Compound, System, Theory, Shortest distance from the molecule's O to the surface's Ru [Å], Height of the precursor's Ru above the undisturbed layer's top heavy atom [Å], Net Bader charge of the adsorbed molecule [e]
bare Ru(0001), "RuO4 adsorbed on a full inhibitor layer of N,N-dimethylaniline (bound by PhNMe2 → C8H10N* + ½ H2; 1.9 per nm²), less one molecule per cell,, 1.57 nm² cell", r²SCAN+rVV10, 1.95, -0.5, -1.51